{"compound": "monoclinic At6Li3Lu", "space_group": "#12", "method": "DFT-HSE06", "computed minimum direct band gap [eV]": 3.65}
{"compound": "tetragonal Cd3HgSe4", "space_group": "#121", "method": "r²SCAN+rVV10", "r2SCAN Boltzmann-transport lattice thermal conductivity κl along the best-conducting direction at room temperature [W m⁻¹ K⁻¹]": 1.10}
{"compound": "trigonal K12O6W", "space_group": "#147", "method": "DFT-r2SCAN", "net magnetization [μB per atom]": 0.00}
{"compound": "tetragonal CaCo2Fe2", "space_group": "#139", "method": "DFT-r2SCAN", "ρ [g/cm³]": 5.80, "crystal binding energy relative to isolated atoms [eV/atom]": 3.97, "total DOS at the Fermi energy [per eV per atom]": 0.475}
{"compound": "rhombohedral InS2Sc", "space_group": "#166", "method": "DFT-r2SCAN", "modulus of rigidity (G) [GPa]": 30, "Young modulus [GPa]": 75}
{"compound": "monoclinic Hg3O6V2", "space_group": "#12", "method": "DFT-r2SCAN", "B0 [GPa]": 38}
{"compound": "orthorhombic AsIn3P2", "space_group": "#44", "method": "r²SCANh", "net magnetization [μB per atom]": 0.00}
{"compound": "orthorhombic CdS2Sb2Se2", "space_group": "#62", "method": "r²SCAN+D4", "ρ [g/cm³]": 5.36, "E_hull (compound itself excluded from the hull) [meV per atom]": 25}
{"compound": "tetragonal Co3Fe8Ni(100) slab", "space_group": "#123", "method": "DFT-r2SCAN", "surface formation energy [J m-2]": 2.56}
{"compound": "ScCuBe4", "space_group": "Cmmm", "system": "(001) surface", "method": "DFT-PBEsol", "surface formation energy [J m-2]": 2.37}
{"compound": "orthorhombic B4FeMn", "space_group": "#26", "method": "DFT-r2SCAN", "ρ [g/cm³]": 5.88, "E_hull (compound itself excluded from the hull) [meV per atom]": 152, "crystal binding energy relative to isolated atoms [eV/atom]": 5.57, "total DOS at the Fermi energy [per eV per atom]": 0.39}
{"compound": "trigonal Cd2KPrS4", "space_group": "#164", "method": "DFT-r2SCAN", "formation energy per atom [eV/atom]": -1.44}